Calculated properties

According to HSE06, V3O5F in No. 38 has a calculated Eg^dir of 1.75 eV.
At the r²SCAN level, Zn2Au2Mg2Sc in No. 166 shows an electronic density of states at the Fermi level N(EF) of 0.40 per eV per atom.